1. O$_2$ on Ge(100)-(2×1) where every dimer carries one SH on one atom and one H on the other, the SH always on the same side of the row, coverage 0.78 per nm², intact: HSE06-D3//r2SCAN+rVV10 (remark: not checked against measurements; at best metastable, as a reacted form is lower in r2SCAN+rVV10) E$_{slab}$+ads − E$_{slab}$ − E$_{ads}$,free -0.09 eV
2. MoI$_4$ on Si-precovered (8.9 nm⁻²), Si-terminated Mo$_3$Si(110), 1.35 nm² cell: r2SCAN+rVV10//rev-vdW-DF2 (remark: the same calculation in rev-vdW-DF2 missed its lab check on clean surfaces) chemisorption or physisorption energy (negative if bound) -2.71 eV
3. HBr on GaN(0001) with one in four top Ga atoms left bare and the other three H-capped, coverage 0.95 per nm², intact: rev-vdW-DF2//r2SCAN+rVV10 (remark: not checked against measurements; the slab has an unscreened polarization field; at best metastable, as a reacted form is lower in r2SCAN+rVV10) E$_{slab}$+ads − E$_{slab}$ − E$_{ads}$,free -0.13 eV
4. RhF$_6$ adsorbate on RhSi(011) in the MnP structure type (axis setting b < a < c), Si-terminated and precovered with 12.6 H atoms per nm², 1.58 nm² cell: rev-vdW-DF2 (remark: this method missed its lab check on clean surfaces; it may split as it lands) chemisorption or physisorption energy (negative if bound) -5.31 eV, coverage-induced change in adsorption energy from the clean surface (positive if weaker) 0.97 eV
5. SiHCl3 adsorbed on bare MgO(100), coverage 0.71 per nm², intact: RPBE-D3//r2SCAN+rVV10 (remark: not checked against measurements; a bond of the surface opens) E$_{slab}$+ads − E$_{slab}$ − E$_{ads}$,free -1.41 eV
6. H$_2$ on Al-precovered (17.2 nm⁻²), Al-terminated Al$_3$Ta(110), 1.4 nm² cell: RPBE//rev-vdW-DF2 (remark: the same calculation in rev-vdW-DF2 missed its lab check on clean surfaces; a stray imaginary mode, so a lower structure may lie near) chemisorption or physisorption energy (negative if bound) 0.01 eV, coverage-induced change in adsorption energy from the clean surface (positive if weaker) 0.00 eV
7. BF$_3$ on the (100) surface of rhodium: optB88-vdW//rev-vdW-DF2 (remark: the same calculation in rev-vdW-DF2 missed its lab check) chemisorption or physisorption energy (negative if bound) -0.27 eV, formation energy referenced to gas-phase HF, BH$_3$ and H$_2$ -4.50 eV
8. WF$_6$ on the clean SrO-terminated tetragonal SrTiO$_3$(001) surface, coverage 0.83 per nm², intact: rev-vdW-DF2//r2SCAN+rVV10 (remark: not checked against measurements; the real surface's reconstruction is left out) E$_{slab}$+ads − E$_{slab}$ − E$_{ads}$,free -4.06 eV
9. GeH$_4$ adsorption on clean P6_3mc ZnO(10$\bar{1}$0), coverage 0.75 per nm², intact: HSE06-D3//r2SCAN+rVV10 (remark: not checked against measurements; at best metastable, as a reacted form is lower in r2SCAN+rVV10) E$_{slab}$+ads − E$_{slab}$ − E$_{ads}$,free -0.54 eV
10. Cl* on H-precovered, Al/Co-terminated CoAl(110) (6.6 H/nm²), 0.91 nm² cell: rev-vdW-DF2 (remark: this method missed its lab check on clean surfaces) chemisorption or physisorption energy (negative if bound) -3.63 eV, coverage-induced change in adsorption energy from the clean surface (positive if weaker) 0.19 eV
11. SiH2Cl2 adsorbed on Si-terminated NiSi2(111) precovered with 7.8 CO per nm², 1.15 nm² cell: optB88-vdW//rev-vdW-DF2 (remark: the same calculation in rev-vdW-DF2 missed its lab check on clean surfaces; the surface itself rearranges; the layer rearranges into a lower form than its reference; an adsorbed state may be short-lived; the layer has a lower arrangement that the search missed; the layer is metastable) chemisorption or physisorption energy (negative if bound) -0.58 eV, coverage-induced change in adsorption energy from the clean surface (positive if weaker) -0.14 eV
12. Ni(iPr-amd)2 adsorbed on Ni/Si-terminated NiSi(111) precovered with 0.6 iPr-amd per nm², 1.54 nm² cell, iPr-amd: N,N'-diisopropylacetamidinate: r2SCAN+rVV10//rev-vdW-DF2 (remark: the same calculation in rev-vdW-DF2 missed its lab check on clean surfaces; the surface itself rearranges) chemisorption or physisorption energy (negative if bound) -2.65 eV